Simulation summary

When the (1 1 0) cubic MnNiSn surface (F-43m) (10.2 Å thick) is calculated with DFT-HSE06, the calculated band gap is 0.00 eV.

When YTi2Rh3 (P4/mmm) is calculated with r2SCAN+SOC, the density of states within about 0.2 eV of the Fermi level is 0.592 states/eV per atom.

When cubic Mg₂NF (Fd-3m) is calculated with WC (remark: doubtful: it includes the strain energy of another functional's geometry), the energy of formation is -1.77 eV/atom.

When PbSbO2I (Cmcm) is calculated with DFT (LDA), the mean electron mass is 0.42 m_e.

We ran vdW-DF-cx on the (100) surface of MgZr3N4 (I4/mmm) (11.3 Å film) and found that its work function is 2.14 eV.

We ran HISS on the (1 0 0) orthorhombic lead(II,IV) oxide surface (Pbam) (10.2 Å thick) and found that its calculated smallest direct gap is 3.105 eV.

When a Zr-on-Cr substitution (ZrCr) in L12 CrPt₃ (1 of 8 replaced) is calculated with DFT-r2SCAN, the lattice constant a is 3.914 Å, the mean distance from the doped site to its 12 nearest neighbours is 2.788 Å and the change in volume per atom is 1.565 %.

We ran DFT-r2SCAN on the (0 0 1) monoclinic tantalum dioxide surface (P2₁/c) (5.1 Å thick) and found that its electron affinity is 3.79 eV.

When the (11-20) rhombohedral La₂PtPd surface (R-3m) (4.2 Å thick) is calculated with DFT-r2SCAN, the mean distance to the nearest neighbour is 2.809 Å, the distance between the film's outermost nuclei is 2.111 Å and the shortest distance between two atoms is 2.798 Å.

We ran r2SCAN+SOC on a neutral vacant Pd site (VPd) (11-fold site) in tetragonal PtPd₅As (P4/mmm) (28-atom supercell) and found that its density of states within about 0.4 eV of the Fermi level is 0.734 states/eV per atom.

We ran DFT-HSE06 on the (110) surface of AlN (P42/mnm) (9.4 Å film) and found that its surface energy is 2.53 J/m2.

When a thin (110)-oriented layer of IrCoCuAl (approx. thickness 8 Å, Ni instead of the outermost Al) is calculated with DFT-PBEsol, the work function is 5.05 eV.

We ran DFT-PBEsol on the (1 0 0) orthorhombic VW surface (Cmmm) (7.7 Å thick) and found that its density of states within about 0.2 eV of the Fermi level is 1.208 states/eV per atom, its spin polarisation near the Fermi level is 17.04 % and its largest spin moment on one atom is 1.110 μB.

We ran DFT-HSE06 on a neutral vacant N site (VN) (site 1 of 2) in trigonal Hf₈C₃N₃S₂ (P-3m1) (48-atom supercell) and found that its density of states within about 0.4 eV of the Fermi level is 0.272 states/eV per atom.

We ran MACE-MPA-0 (machine-learned potential) on a Mo-on-Ta substitution (MoTa) in Heusler TaCo₂Al (1 of 8 replaced) and found that its substitution energy is 1.01 eV.

When neutral H at an interstitial site (Hᵢ) in trigonal Li₂PdBr₆ (P-31m) (relative to the pure elements, supercell of 27 atoms) is calculated with vdW-DF3-opt1 (remark: doubtful), the defect formation energy is 0.20 eV.